v2-sregTM gives LiLaPtSn in #216 a calculated widest gap in the density of states around E_F of 0.619 eV and a calculated gap between the highest occupied and lowest unoccupied levels of 0.619 eV.
DFT-PBEsol gives a Fe dopant on a Mn site in Ba₂CaMnO₆ in #225 (1-in-4 replacement) a density of states within about 0.4 eV of the Fermi energy of 0.651 states/eV per atom, a spin polarization around the Fermi energy of 37.12 %, a total magnetization of the cell of 5.663 μ_B and a maximum atom-resolved spin moment of 2.243 μ_B.
DFT-PBEsol predicts that HfZn₂Ga₂ in #63 has a ΔH_f of -0.31 eV per atom.
r²SCAN+D3(BJ) predicts that a (101̄0)-oriented YSeF surface in #194 (3.5-Å-thick slab) has a valence band maximum below the vacuum level of 5.86 eV.
DFT-PBEsol gives a Si dopant on a C site in V₄SnC₂Se in #187 (1-in-8 replacement) a substitution energy of 2.13 eV.
MACE-MPA-0 (machine-learned potential) predicts that Rb2VF2Br4 in I4/mmm (remark: without LO-TO splitting) has an ω_max(Γ) of 653 cm-1.
HISS gives Hf₆PdCu in #12 a density of states within about 0.4 eV of the Fermi energy of 0.738 states/eV per atom.
DFT-PBEsol gives a (110)-oriented zircon-type HoVO₄ surface (7.5-Å-thick slab) a maximum atom-resolved spin moment of 3.896 μ_B.
DFT (LDA) predicts that an O dopant on a N site in Ca₂IrInN in #123 (1-in-6 replacement) has a density of states within about 0.4 eV of the Fermi energy of 0.441 states/eV per atom.
r²SCAN+D3(BJ) predicts that a neutral B interstitial in Ga₂AlB₃As₆ in #8 (periodic cell with 48 atoms) has a total magnetization of the cell of 0.997 μ_B and a maximum atom-resolved spin moment of 0.180 μ_B.
DFT-r2SCAN predicts that a neutral C-site vacancy (site 2 of 3) in HfZrCN in #156 (periodic cell with 36 atoms) has an average outward displacement of the defect's nearest neighbors of 0.097 Å and a largest displacement magnitude among host-lattice atoms of 0.117 Å.
DFT-PBEsol predicts that a S dopant on a N site (next to 6 W) in V₂W₃C₂N₃ in #156 (1-in-12 replacement) has a substitution energy of 3.06 eV.
DFT-PBEsol gives a neutral Au-on-Ag antisite (site 6 of 7) in AuAg₁₄Zn in #38 (32-atom supercell, referenced to the pure elements) a formation energy E_f of -0.16 eV.
DFT-r2SCAN gives a (010) thin film of Ru₃Ga₂Al (thickness ≈ 13 Å, indexed as {110} in the underlying cubic cell) a density of states within about 0.2 eV of the Fermi energy of 0.940 states/eV per atom.
rev-vdW-DF2 predicts that the (0001) surface of Ir2Pt in P-3m1 (6.7 Å film) has an E_vac − E_F of 5.75 eV.
DFT (LDA) gives a Sb dopant on a Se site in GaPSe₄ in #112 (1-in-32 replacement) a total magnetization of the cell of 1 μ_B and a maximum atom-resolved spin moment of 0.127 μ_B.